Relaxed structures from a DFT study of the aqueous equilibrium [Hf(C6H6O7)(H2O)5]²⁺ ⇌ [Hf(C6H5O7)(H2O)5]⁺ + H⁺; ligand, in any protonation state: citrate

They can include metastable forms and fragments. Learned potentials proposed many of the starting structures.

A dissolved species (6 C, 15 H, 1 Hf and 12 O atoms, charge +1, singlet), relaxed in B3LYP-D4 in a continuum of water:
34
pbc="F F F"
Hf 0.546 -0.529 0.946
O -0.792 -0.087 -0.559
C -0.684 1.195 -1.15
C -1.39 2.237 -0.265
C -0.937 2.299 1.188
O -0.258 1.305 1.673
O -1.25 3.273 1.879
C -1.327 1.187 -2.548
C -0.858 0.079 -3.471
O -0.753 0.216 -4.68
O -0.607 -1.095 -2.901
C 0.828 1.548 -1.216
O 1.54 0.893 -0.357
O 1.271 2.396 -1.989
H -2.466 1.992 -0.246
H -1.297 3.242 -0.7
H -2.413 1.039 -2.42
H -1.179 2.15 -3.048
O -0.203 -0.793 3.087
O 2.42 0.163 1.998
O 1.582 -2.389 1.949
O -0.879 -2.278 0.737
O 1.661 -1.713 -0.65
H -0.692 -0.982 -1.903
H -0.348 -1.671 3.475
H -0.931 -0.216 3.372
H 2.753 1.045 1.762
H 2.477 0.084 2.966
H 2.554 -2.378 1.946
H 1.328 -3.278 1.652
H -1.68 -2.078 0.222
H -1.157 -2.801 1.507
H 1.602 -1.381 -1.561
H 1.54 -2.675 -0.696

A dissolved species (6 C, 13 H, 1 Hf and 11 O atoms, charge +1, singlet), relaxed in B3LYP-D4 in a continuum of water:
31
pbc="F F F"
Hf 0.738 0.35 -1.108
O -0.632 -0.644 0.034
C -0.468 -0.51 1.436
C 0.65 -1.455 1.921
C 1.997 -1.36 1.212
O 2.058 -0.74 0.062
O 2.987 -1.894 1.71
C -1.784 -0.853 2.152
C -3.004 -0.097 1.66
O -3.051 0.173 0.359
O -3.929 0.22 2.389
C -0.043 0.961 1.704
O 0.481 1.532 0.661
O -0.171 1.496 2.8
H 0.302 -2.491 1.774
H 0.821 -1.325 2.999
H -1.994 -1.923 1.984
H -1.688 -0.699 3.234
O -0.676 1.832 -2.013
O 2.144 2.086 -1.264
O 2.148 -0.151 -2.802
O -0.386 -0.946 -2.533
H -2.19 -0.126 -0.061
H -1.579 1.555 -2.245
H -0.743 2.726 -1.634
H 2.063 2.811 -0.622
H 2.421 2.471 -2.113
H 2.117 -1.034 -3.209
H 3.089 0.086 -2.731
H -1.257 -1.288 -2.266
H -0.423 -0.762 -3.488

A dissolved species (6 C, 15 H, 1 Hf and 12 O atoms, charge +1, singlet), relaxed in B3LYP-D4 in a continuum of water:
34
pbc="F F F"
Hf 1.508 0.033 -0.133
O -0.683 0.393 -0.532
C -1.606 0.009 0.504
C -1.784 -1.52 0.514
C -0.52 -2.364 0.634
O 0.624 -1.827 0.343
O -0.621 -3.547 0.968
C -2.935 0.74 0.302
C -3.528 0.532 -1.07
O -4.844 0.7 -1.101
O -2.871 0.272 -2.069
C -0.912 0.449 1.81
O 0.364 0.561 1.703
O -1.56 0.622 2.842
H -2.465 -1.801 1.328
H -2.269 -1.83 -0.427
H -2.779 1.826 0.41
H -3.657 0.437 1.071
O 3.066 -1.636 -0.464
O 1.295 -0.07 -2.128
O 1.277 2.303 -0.22
O 2.893 0.095 1.674
O 3.546 0.954 -0.788
H 3.538 1.472 -1.609
H 2.038 2.874 -0.027
H 2.056 -0.292 -2.684
H 2.675 -2.504 -0.659
H 3.663 -0.494 1.731
H 0.517 2.684 0.25
H 4.068 1.463 -0.145
H 3.746 -1.471 -1.136
H -5.172 0.612 -2.017
H 2.438 0.07 2.533
H -1.103 0.252 -1.41

A dissolved species (6 C, 15 H, 1 Hf and 12 O atoms, charge +1, singlet), relaxed in B3LYP-D4 in a continuum of water:
34
pbc="F F F"
Hf 0.513 -0.495 0.971
O -0.766 -0.116 -0.619
C -0.72 1.188 -1.167
C -1.553 2.147 -0.298
C -1.194 2.197 1.181
O -0.487 1.231 1.686
O -1.608 3.13 1.876
C -1.279 1.179 -2.601
C -0.679 0.131 -3.519
O -0.502 0.31 -4.714
O -0.396 -1.041 -2.962
C 0.761 1.651 -1.134
O 1.467 1.024 -0.248
O 1.189 2.548 -1.858
H -2.606 1.823 -0.351
H -1.512 3.17 -0.699
H -2.358 0.955 -2.545
H -1.166 2.164 -3.067
O -0.001 -0.745 3.195
O 2.37 0.21 2.021
O 1.452 -2.458 1.876
O -1.036 -2.124 0.888
O 1.741 -1.579 -0.613
H -0.546 -0.955 -1.965
H -0.054 -1.634 3.583
H -0.751 -0.226 3.53
H 2.762 -0.236 2.79
H 3.087 0.628 1.516
H 2.423 -2.486 1.901
H 1.172 -3.312 1.505
H -1.838 -1.898 0.389
H -1.306 -2.63 1.673
H 1.688 -2.544 -0.71
H 1.734 -1.207 -1.511

A dissolved species with 12 outer waters (6 C, 39 H, 1 Hf and 24 O atoms, charge +1, singlet), relaxed in B3LYP-D4 in a continuum of water:
70
pbc="F F F"
Hf -0.297 -0.23 0.714
O -1.814 0.494 -0.533
C -1.588 1.746 -1.155
C -2.003 2.882 -0.203
C -1.394 2.778 1.185
O -0.613 1.794 1.435
O -1.66 3.636 2.05
C -2.405 1.838 -2.46
C -2.258 0.641 -3.378
O -2.235 0.73 -4.6
O -2.183 -0.534 -2.781
C -0.066 1.858 -1.456
O 0.66 1.015 -0.816
O 0.38 2.712 -2.234
H -3.099 2.865 -0.089
H -1.742 3.864 -0.627
H -3.473 1.887 -2.189
H -2.156 2.75 -3.014
O -1.09 -0.294 2.844
O 1.672 0.366 1.565
O 0.813 -2.104 1.623
O -1.802 -1.89 0.778
O 0.23 -1.544 -0.993
H -2.086 -0.358 -1.775
H -0.703 -0.964 3.461
H -1.046 0.572 3.331
H 2.052 1.237 1.252
H 1.696 0.417 2.565
H 1.724 -2.194 1.222
H 0.347 -2.928 1.406
H -2.069 -2.336 -0.072
H -2.631 -1.701 1.291
H 0.581 -1.22 -1.861
H 0.491 -2.5 -0.93
O 3.173 -0.178 -1.389
H 2.418 0.328 -1.026
H 2.777 -0.546 -2.209
O 3.125 2.844 -1.869
H 3.43 1.928 -1.991
H 2.162 2.807 -2.091
O 0.61 0.886 -5.15
H 0.864 0.672 -6.061
H -0.366 0.886 -5.153
O 1.399 -1.018 -3.365
H 1.437 -1.853 -3.854
H 1.112 -0.335 -4.024
O -2.588 -3.169 -1.453
H -1.991 -3.91 -1.64
H -2.492 -2.574 -2.217
O 1.26 -4.012 -0.96
H 2.06 -3.657 -0.513
H 0.889 -4.657 -0.34
O 2.723 2.719 0.865
H 2.918 2.8 -0.103
H 3.569 2.874 1.31
O -0.845 2.038 4.255
H -1.387 2.195 5.043
H -1.113 2.718 3.592
O 3.124 -2.366 0.285
H 3.982 -2.493 0.716
H 3.22 -1.572 -0.304
O -3.807 -1.062 2.372
H -4.196 -1.709 2.98
H -3.065 -0.662 2.865
O 1.653 0.644 4.236
H 1.324 -0.238 4.508
H 0.873 1.229 4.334
O 0.462 -1.911 4.368
H 0.258 -2.684 4.916
H 0.794 -2.252 3.511

A dissolved species with 12 outer waters (6 C, 39 H, 1 Hf and 24 O atoms, charge +1, singlet), relaxed in B3LYP-D4 in a continuum of water:
70
pbc="F F F"
Hf -0.057 0.302 1.161
O -1.533 0.747 -0.287
C -1.498 2.049 -0.847
C -2.235 3.035 0.079
C -1.947 2.854 1.562
O -0.973 2.096 1.925
O -2.664 3.439 2.392
C -2.167 2.03 -2.237
C -1.588 0.985 -3.166
O -1.369 1.176 -4.355
O -1.343 -0.194 -2.616
C -0.007 2.455 -0.97
O 0.777 1.819 -0.184
O 0.363 3.328 -1.769
H -3.32 2.921 -0.059
H -1.991 4.076 -0.189
H -3.231 1.777 -2.097
H -2.108 3.013 -2.715
O -0.869 -0.144 3.231
O 1.659 1.324 2.229
O 1.326 -1.33 2.094
O -1.283 -1.549 0.92
O 0.968 -0.723 -0.539
H -1.435 -0.095 -1.604
H -1.017 -1.087 3.468
H -1.638 0.397 3.589
H 2.529 0.984 1.902
H 1.648 1.182 3.215
H 2.256 -1.162 1.828
H 1.143 -2.285 1.892
H -1.087 -2.213 0.202
H -1.423 -2.085 1.738
H 1.783 -0.297 -0.951
H 1.165 -1.667 -0.45
O 1.111 0.28 -5.394
H 0.952 -0.12 -6.262
H 0.217 0.501 -5.052
O 1.236 0.888 4.84
H 0.442 0.407 4.527
H 1.793 0.212 5.256
O 2.55 -1.371 -3.766
H 3.207 -1.834 -4.308
H 2.067 -0.768 -4.39
O -2.859 1.31 4.214
H -2.813 2.16 3.717
H -2.687 1.546 5.139
O 0.102 -2.604 -3.159
H 1.027 -2.308 -3.313
H -0.408 -1.771 -3.133
O 0.714 -3.918 1.621
H 1.409 -4.593 1.632
H 0.322 -3.928 0.716
O 2.969 2.765 -2.484
H 3.585 3.364 -2.036
H 2.07 3.061 -2.199
O -1.238 -2.881 3.285
H -0.554 -3.48 2.911
H -1.964 -3.442 3.596
O 3.175 0.184 -1.598
H 3.12 1.124 -1.907
H 3.118 -0.373 -2.411
O 3.684 -0.136 1.14
H 3.667 -0.051 0.16
H 4.618 -0.148 1.398
O -0.635 -3.531 -0.749
H -1.356 -4.153 -0.928
H -0.298 -3.238 -1.642
O -4.055 0.122 0.701
H -3.153 0.309 0.352
H -3.97 -0.742 1.128
